DFT results

* InP, W_In, 1 × 10^20 defects per cm^3, each with charge +1 and 2 unpaired electrons, no phonon scattering by free carriers: PBEsol (partly with r2SCAN force constants) + T-matrix and Boltzmann transport (remark: the same calculation in r2SCAN missed its lab check on dopants that give free carriers; the defect's scattering is probably a little low; leaves out scattering by the defect's spin or reorientation) average phonon-defect scattering rate at 0.5 THz 0.032 ns⁻¹, average phonon-defect scattering rate at 1 THz 1.0 ns⁻¹, average phonon-defect scattering rate at 1.5 THz 16 ns⁻¹, average phonon-defect scattering rate at 2 THz 44 ns⁻¹, average phonon-defect scattering rate at 3 THz 9.7 ns⁻¹
* Ga2O3 in the amorphous state, Ga atom (bonded to 4 O at 1.83 to 1.86 Å), defect-free, melt-quenched sample 1: HSE06 on r2SCAN geometries (remark: such values missed their lab check; a learned potential made the glass) ⁷¹Ga quadrupolar coupling constant C_Q -17.6 MHz
* thermal ALD of NiAl on Al/Ni-terminated NiAl(110) from Ni(EtCp)2, then Al(CH3CH(CH2)CH3)3, doses: 10 Pa for 2 s then 100 Pa for 10 s, with 5 s purges: a mean-field microkinetic model on optB88-vdW//rev-vdW-DF2 (worse than guessing on published processes) (remark: this model missed its lab check; growth from the precursor alone may be false; the model has no sink for the precursor's carbon, so any that stays limits growth; no growth of NiAl, with solid C favoured; that may be false, as this functional puts deposition too far uphill; the precursor alone deposits more if its residues can form a compound; not yet steady) net Al deposition per ALD cycle at 400 °C 0.15 atoms/nm², net Ni deposition per ALD cycle at 400 °C 0.00 atoms/nm²
* 1T-HfS2 monolayer, free-standing, with one top-side S point vacancy and one Pd atom, relaxed adsorption geometry, approach from above, periodic sheet of 47 atoms: r2SCAN+rVV10 HOMO energy relative to the vacuum level on the atom's side -6.43 eV, ε_LUMO relative to E_vac on the atom's side -4.92 eV